Simulation summary

zinc-blende Sn₀.₅Ge₀.₅ (-1.5% biaxial strain in the (001) plane) was studied in PBEsol, where its DOS near EF (about ±0.2 eV) equals 0.041 states/eV per atom, its energy relative to the unstrained structure equals 3.795 meV per atom and its mean in-plane normal stress in the tension-positive convention equals -1.354 GPa.

Within PBEsol, a two-dimensional structure of NbAgCl₆ (on the lattice of NaNbCl6) is found to have an E_vac − E_CBM of 5.30 eV.

AlScCu₂O₄ [P3̄m1] (on the lattice of Cu2GaAlO4) was studied in GW (G0W0 from PBEsol), where its calculated bandgap energy equals 3.09 eV.

Within LAK, CuCaP [P6₃/mmc] (-1.5% biaxial strain in the (0001) plane) (remark: doubtful) is found to have a DOS near EF (about ±0.2 eV) of 0.071 states/eV per atom.